We ran rev-vdW-DF2 on subsurface interstitial H under the Ni-terminated δ-Ni2Si(100) surface (axes b < a < c, 1.9 H atoms/nm², most stable site up to 2.15 Å deep) (remark: this method missed its lab check on pure metals) and found that its energy with respect to surface-adsorbed H is 0.84 eV.

We ran PBE0-D3(BJ) on r2SCAN+rVV10 geometries on the reaction Si-N + H2O → Si-OH + H-N of one molecule with one Si-N bond in silicon-rich amorphous SiN:H containing 13 at.% hydrogen (modeled as Si52N56H16) (at one 1.75 Å bond picked for a low transition state, with the attacked Si bonded to 3 N and 1 Si, and the leaving N to 1 H and 2 Si at angles of 109° and 123° to the bond) (remark: the glass is a bond-switching model; the attacked bond doesn't fully break) and found that its calculated electronic gap of the cell at k = 0 in the transition state (TS) is 3.99 eV and its calculated zone-centre energy gap of the cell at the product geometry is 3.97 eV.